Calculated properties

Task: estimate the RPBE at r²SCAN's lattice result for interstitial H in cubic Sc2O3 [Ia-3] (charge +1, C1 symmetry, local vibrational mode: the 3rd highest of 3, a bend or wag of H across its bond to O).
Answer: harmonic wavenumber 880 cm-1

Q: What does transition-state theory with Eckart tunneling on ωB97M-V//ωB97X-D3(BJ) give for the gas-phase reaction Ru(C2H5)Cp(CO) + SiH3OH → RuH(OSiH3)(C2H5)Cp(CO) (second reactant: a molecular model of a lone silanol, in its smallest model; surface modeled: silica) (remark: not checked against measurements)?
A: The log10 of the reaction probability per collision (100 °C, high-pressure limit) is -17.4, the log10 of the reaction probability per collision (200 °C, high-pressure limit) is -15.0, the log10 of the reaction probability per collision (300 °C, high-pressure limit) is -13.5 and the log10 of the reaction probability per collision (400 °C, high-pressure limit) is -12.3.

Task: estimate the DFT-r2SCAN result for the I1 stacking fault on (0001) in InN (indium nitride) [P6₃mc, No. 186] (normal strain of −3% across the plane (negative = compressive), σ⊥ held at the resulting value and its work included) (remark: not checked against measurements).
Answer: fault energy 58.9 mJ/m²

Q: What does harmonic transition-state theory on rev-vdW-DF2 give for bond scission in Mo(NH₃)F₂* to give MoF₂* and NH₃* on a β-Mo₂N(001) slab terminated by Mo and N atoms (remark: this method missed its lab check on barriers; the program warned about an electronic state)?
A: The log10 of the backward rate constant in s⁻¹ (300 °C, per site at unit coverages) is 6.6.

Q: What does r²SCAN+rVV10 on rescaled rev-vdW-DF2 geometries give for subsurface interstitial H under the Ru/Si-terminated CsCl-type RuSi(110) surface (1.4 H atoms/nm², lowest-energy site within 2.15 Å below the surface) (remark: the same calculation in rev-vdW-DF2 missed its lab check on pure metals)?
A: The absorption energy (H taken from gaseous ½ H2, negative if exothermic) is 0.91 eV and the energy relative to H on the surface is 1.19 eV.

Task: estimate the r²SCAN+rVV10 result for a freestanding (100)-oriented ZrO₂ thin film 6 cation layers thick, cut from the ferroelectric orthorhombic Pca2_1 phase (bare slab, in-plane cell relaxed, areas taken before relaxation, polar axis [001]) (remark: not checked against measurements; the film left that phase as it relaxed, and what it became depends on the search).
Answer: excess energy per surface area (mean of both faces, relative to the crystal) 1.365 J/m², energy relative to the bulk monoclinic (P21/c) phase 400.2 meV per cation and magnitude of the difference between its faces' vacuum levels 0.00 eV

Task: estimate the ωB97M-V//ωB97X-D3(BJ) result for the gas-phase dissociative electron attachment e⁻ + Ni(EtCp)H → Ni(EtCp) + H⁻ (remark: not checked against measurements).
Answer: thermochemical threshold energy at 0 K 2.06 eV

Q: What does PBEsol ΔSCF on r²SCAN+rVV10 geometries give for a Cl atom (bonded to Si, and to Ir of the surface) of intact adsorbed Si2Cl6 on Ir(111)-(2×2)-O (θ = 1/4, fcc sites) (adsorbed at a surface density of 0.98 × 10¹⁴ per cm²) (remark: not checked against measurements; at best metastable, as a reacted form is lower)?
A: The core-level Cl 2p3/2 binding-energy shift (relative to Cl bonded to Si in gaseous Si2Cl6, after adding the adsorbate-free surface's work function) is -1.16 eV.

Q: What does HSE06 on r²SCAN geometries give for an O atom (bonded to 1 Ga and 2 Zn; 3.62 Å from the defect) at an O vacancy (charge +2; the missing O was bonded to 1 In, 2 Ga and 1 Zn; nearest metals Ga at 2.4 Å, Zn at 2.5 Å, In at 2.5 Å, Ga at 2.8 Å and Ga at 3.6 Å) in amorphous oxide with a metal composition of In:Ga:Zn = 1:2:1 (remark: such values missed their lab check; a learned potential made the glass)?
A: The quadrupole coupling C_Q of ¹⁷O is 5.91 MHz.

Q: What does rev-vdW-DF2//r²SCAN+rVV10 give for the reaction RuCp2 → C10H9Ru* + H* (by C-H scission; RuCp2 = bis(cyclopentadienyl)ruthenium) on Ru (0001), bare (surface cell area 1.01 nm²) (remark: r2SCAN+rVV10 missed its lab check on barriers; a higher saddle may lie on the way; crowded by its periodic images; the adsorbed molecule has a nearly broken bond)?
A: The activation barrier (from the adsorbed state) is 0.62 eV.

Q: What does r²SCAN+rVV10 give for trimethylgallium adsorbed on amorphous HfO2 with 6.7 OH per nm² (1.19 nm² cell) (remark: one patch of a glass that a learned potential made)?
A: The shortest distance from the molecule's Ga to the surface's O is 2.06 Å and the net Bader charge of the adsorbed molecule is -0.07 e.

Task: estimate the r²SCAN-D4//ωB97X-D3(BJ) result for the product complex of the gas-phase ligand exchange NbBr5 + Al(C2H5)3 → Nb(C2H5)Br4 + Al(C2H5)2Br (singlet) (remark: not checked against measurements).
Answer: enthalpy at 298 K relative to the separated reactants -117.6 kJ/mol

Q: What does DFT-r2SCAN give for Na_i in amorphous Al₂O₃ (charge state +1, averaged over cells) (remark: a learned potential made the glass)?
A: The Bader charge of Na (at the transition state of migration) is 0.85 e, the net spin moment (at the transition state of migration) is 0 μB, the distance from Na to its nearest atom (at the transition state of migration) is 1.99 Å and the strain energy of the glass (at the transition state of migration) is 2.37 eV.

Q: What does ωB97M-V//PBE0-D3(BJ) give for the gas-phase reaction SbH2(OtBu) → SbH + tBuOH (remark: not checked against measurements)?
A: The reaction enthalpy at 298 K is 86.9 kJ/mol, the Gibbs energy of reaction at 298 K and 1 bar is 44 kJ/mol, the Gibbs energy of reaction at 500 K and 1 bar is 14 kJ/mol and the Gibbs energy of reaction at 700 K and 1 bar is -16 kJ/mol.

Q: What does DFT (LDA) give for wurtzite-type Al₀.₇₅Sc₀.₂₅N with lanthanum substituted on 8.33% of the cation sites ((0001) thin film under -3% biaxial strain, one quasirandom Al₃₂Sc₁₂La₄N₄₈ supercell) (remark: not checked against measurements)?
A: The longitudinal sound speed along c at open circuit is 8.53 km/s.

Q: What does transition-state theory on rev-vdW-DF2 on r²SCAN+rVV10 geometries give for one CO molecule in methylated silica glass (SiCOH) with equal numbers of methyl groups and Si atoms (simulation cell Si₂₂C₂₂O₃₃H₆₆) (remark: not checked against measurements; the glass is a bond-switching model; may be too low, as a cell with no path isn't counted; uncertain by an order of magnitude or more; a real film may be far more permeable; in some cells a lower path may be missing, or the top is approximate, as no saddle converged, or what the saddle joins is unconfirmed)?
A: The log10 of the permeability in mol/(m s Pa) (dilute gas, 25 °C, median over 4 cells) is -19.5, the log10 of the permeability in mol/(m s Pa) (dilute gas, 200 °C, median over 4 cells) is -17.8 and the log10 of the permeability in mol/(m s Pa) (dilute gas, 400 °C, median over 4 cells) is -16.8.